Computed values

| crystal | symmetry | method | remark | minimum optical phonon frequency ω_min at the Γ point (imaginary modes negative) [cm-1] |
|---|---|---|---|---|
| Ca3IrAl3Si2 | P-62m | DFT (PBEsol) | - | 114.4 |
| rhombohedral IrRh₂NiAl₄ | R3̄m, no. 166 | MACE-MPA-0 (machine-learned potential) | - | 111.3 |
| tetragonal Fe₆Co₂N | I4/mmm, no. 139 | DFT (PBEsol) | - | 86.01 |
| orthorhombic LiBi₃O₄At₂ | Amm2, no. 38 | DFT (PBEsol) | - | 46.40 |
| orthorhombic TiV₆Mo₅ | Cmmm, no. 65 | PET-OMat-S (machine-learned potential) | - | 128.7 |
| monoclinic RhTaO₄ | P2/c, no. 13 | MACE-MPA-0 (machine-learned potential) | - | 81.99 |
| tetragonal Pt₅Ni₄Cu | P4/mmm, no. 123 | DFT (PBEsol) | - | 46.18 |
| FeCo7 | P-6m2 | DFT (PBEsol) | - | 53.12 |
| BaZnInGa2 | Imm2 | DFT (PBEsol) | - | 67.91 |
| V3Cr2Al2 | R-3m | DFT (PBEsol) | - | 170.9 |
| monoclinic SrTlO₂Br | P2₁/m, no. 11 | MACE-MPA-0 (machine-learned potential) | - | 49.52 |
| InAlS2 | C2 | PET-OMat-S (machine-learned potential) | doubtful: it relaxed to a cell whose proportions differ from the given one's by over 8% | 24.38 |